First-principles data

TaNiSi (R-3m), (11-20) surface, 7.7 Å film
functional: r²SCAN
workfunction: 4.40 eV

hexagonal PdSrSb (P63/mmc), (11-20) face, 4.5 Å thick film
functional: r²SCAN
workfunction: 3.99 eV

rhombohedral Cu2MgBa (R-3m), (11-20) face, 4.5 Å thick film
functional: r²SCAN
remark: doubtful
workfunction: 2.94 eV

tetragonal Ni4TaP2 (P42/mnm), (001) face, 5.2 Å thick film
functional: GAM
workfunction: 4.56 eV

monoclinic Ti2NbHfC4 (Cm), (010) face, 4.7 Å thick film
functional: HSE06
workfunction: 3.93 eV

Zn2LaMg2, (100)-cut slab, thickness ≈ 9 Å, indices referred to the ordered cell, Y substituted for the outermost La
functional: LDA+SOC
workfunction: 3.69 eV

orthorhombic PdYGe2 (Cmcm), (001) face, 6.4 Å thick film
functional: HSE06
workfunction: 4.07 eV

tetragonal NiGe4 (P4/nbm), (101) face, 5.7 Å thick film
functional: HSE06
workfunction: 4.47 eV

AlGaAu2Ca, (100)-cut slab, film thickness ~8 Å
functional: PBEsol
workfunction: 3.98 eV

Hf5MoRu4 (P4/mmm), (110) surface, 6.8 Å film
functional: r2SCAN+D3(BJ)-ATM
workfunction: 4.45 eV

orthorhombic CoMgAs (Pnma), (110) face, 10.1 Å thick film
functional: PBEsol
workfunction: 4.10 eV

AgAuS2 (C2/m), (010) surface, 3.6 Å film
functional: PBEsol
workfunction: 5.85 eV

Ca2AgIn, (100) film, about 10 Å thick ({110} on the underlying cubic axes), with Ba for the outermost Ca
functional: HSE06
workfunction: 2.50 eV

tetragonal Cu4Ni2Sc (I4/mmm), (101) face, 3.7 Å thick film
functional: PBEsol
workfunction: 4.81 eV

Sc2HfCu, (110) film, about 9 Å thick (on the ordered crystal's own axes), with Au for the outermost Cu
functional: r²SCAN
workfunction: 3.42 eV

monoclinic ZnCu5Au4 (C2/m), (010) face, 5.8 Å thick film
functional: PBEsol
workfunction: 4.87 eV